Within r²SCAN, Be10AlCl3F20 (C2) is found to have a computed energy band gap of 6.19 eV.
Cd3Ga2Te2O12 (I41/acd) was studied in HSE, where its computed energy band gap equals 2.92 eV.
triclinic KPb12MoS14 (#1) was studied in HSE, where its computed energy band gap equals 0.98 eV.
orthorhombic Pt2BrCl3 (#36) was studied in HSE, where its computed energy band gap equals 2.48 eV.